Computed values

formula  symmetry  system  method  lowest optical phonon at the zone centre (negative if imaginary) [cm⁻¹]
S  P3221  +1.5% biaxial strain in the (0001) plane, other dimensions held  PET-OMAD-S+D3(BJ) (machine-learned potential)  38.26
hcp aluminum  No. 194  -  SCAN  134.1
tetragonal tungsten trioxide  No. 130  at 8 GPa  vdW-DF-C09  -110.9
AgGaPtSc  No. 216  -  MACE-MPA-0 (machine-learned potential)  97.34
CdHgSeTe  P3m1  -1.5% uniaxial strain along [0001]  GGA-PBEsol  24.31
LaNbO4 (lanthanum niobate)  No. 115  -  GGA-PBEsol  -229.5
Hg6SSe5  No. 156  -  PET-MAD-S 1.6 (machine-learned potential)  16.79
AsCaIn  No. 189  -  PET-OMAD-S (machine-learned potential)  -59.04